Computed values

formula, symmetry, case, theory, largest screened d-shell local moment in the paramagnetic phase [μB], instantaneous d-shell moment (maximum over sites) [μB], effective mass enhancement
hexagonal Ga₂NiHf₆, "P6̄2m, no. 189", -0.5% axial strain in the [0001] direction, PBEsol+DMFT, 0.039, 1.067, 1.012